Calculated properties

[B3LYP-D4/C-PCM] first transition state in the aqueous cleavage of the Ge-F bond of Ge(OH)3-F by HCl, 3 further explicit waters, etchant at 1 mol/L, its parts already together, associative path; at this point: Ge-Cl forms: Ge-F distance (bond to the leaving group) = 1.760 Å, magnitude of the imaginary frequency = 32 cm-1, Ge-Cl distance (forming bond) = 3.111 Å, angle between the forming bond and the bond to the leaving group = 169 degrees
[ωB97X-D3(BJ)] gaseous GeF(OH)⁺, doublet, cation of: fluoro(hydroxo)germanium: Ge-F distance = 1.681 Å, Ge-O distance = 1.719 Å, F-Ge-O angle = 113 degrees
[ωB97X-D3(BJ)] gaseous GeF2I2⁻, doublet, anion of: difluorodiiodogermane: Ge-F distance (center to ligand) = 1.769 Å, Ge-I distance (center to ligand) = 2.717 Å, F-Ge-F angle = 99 degrees, F-Ge-I angle = 100 degrees, I-Ge-I angle = 149 degrees
[ωB97X-D3(BJ)] gaseous GeFI⁻, doublet, anion of: fluoroiodogermylene: Ge-F distance = 1.825 Å, Ge-I distance = 2.699 Å, F-Ge-I angle = 97 degrees
[PBE0-D3(BJ)] gaseous GeF4: Ge-F distance (centre to ligand) = 1.686 Å, intrinsic atomic orbital charge on the central Ge = 2.05 e, Bader charge on the central Ge = 2.73 e
[ωB97X-D3(BJ)] gaseous GeFCl⁺, doublet, cation of: chlorofluorogermylene: Ge-F distance = 1.684 Å, Ge-Cl distance = 2.067 Å, Cl-Ge-F angle = 118 degrees
[ωB97X-D3(BJ)] gaseous GeF3(NH2), name: aminotrifluorogermane: Ge-F distance (center to ligand) = 1.709 Å, Ge-N distance = 1.785 Å, smallest F-Ge-F angle = 105 degrees, largest F-Ge-F angle = 109 degrees, smallest F-Ge-N angle = 110 degrees, largest F-Ge-N angle = 117 degrees
[ωB97X-D3(BJ)] gaseous GeF2(OH)2⁻, doublet, anion of: difluorodihydroxygermane: Ge-F distance (center to ligand) = 1.873 Å, Ge-O distance (center to ligand) = 1.816 Å, F-Ge-F angle = 171 degrees, smallest F-Ge-O angle = 92 degrees, largest F-Ge-O angle = 94 degrees, O-Ge-O angle = 109 degrees
[PBE0-D3(BJ)] gaseous GeF2Cl2: Ge-F distance (centre to ligand) = 1.700 Å, Ge-Cl distance (centre to ligand) = 2.093 Å, intrinsic atomic orbital charge on the central Ge = 1.54 e, Bader charge on the central Ge = 2.36 e
[ωB97X-D3(BJ)] gaseous GeF(NH2)2⁺, singlet, cation of: diamidofluorogermanium: Ge-F distance = 1.681 Å, Ge-N distance (center to ligand) = 1.727 Å, F-Ge-N angle = 115 degrees, N-Ge-N angle = 130 degrees
[ωB97X-D3(BJ)] gaseous GeF2Cl⁻, singlet, anion of: chlorodifluorogermyl radical: Ge-F distance (center to ligand) = 1.810 Å, Ge-Cl distance = 2.332 Å, Cl-Ge-F angle = 96 degrees, F-Ge-F angle = 95 degrees
[PBE0-D3(BJ)] gaseous GeF4(OMe2): Ge-F distance (centre to ligand) = 1.705 Å, Ge-O distance (centre to ligand) = 2.201 Å, intrinsic atomic orbital charge on the central Ge = 1.96 e, Bader charge on the central Ge = 2.73 e